Crystal, Case, Functional, Remark, Result
diamond cubic elemental silicon, "Al–In defect pair (AlSi–InSi), charge 0, atom: Si with 3 Si at 2.34 to 2.37 Å and 1 Al at 2.39 Å, 2.4 Å from the defect", r2SCAN ΔSCF, such values missed their lab check; one k-point can split like atoms by about 0.3 eV; the frozen core may make Si's shifts 10 to 20% too large, core-level Si 2p binding-energy shift (relative to the perfect crystal) -0.42 eV; initial-state part of the Si 2p shift (relative to the perfect crystal) -0.37 eV; final-state (screening) part of the Si 2p shift (relative to the perfect crystal) -0.05 eV
model 2 of the SiO2/Si(001) interface, "Si atom (bonded to 1 H at 1.47 Å, 1 O at 1.66 Å and 2 Si at 2.37 to 2.38 Å; bonded to the added H; 2.6 Å into the Si from the interface) at a regular Si-Si bond with added H and OH (charge 0; 0.6 Å into the Si from the interface) in a stack", r2SCAN ΔSCF on HSE06 geometries, atoms' shifts narrowly missed their lab check; one small model of the interface; the frozen core made Si's shifts 12% too large in test molecules, core-level Si 2p binding-energy shift (relative to the mean line inside the Si without the defect) 1.03 eV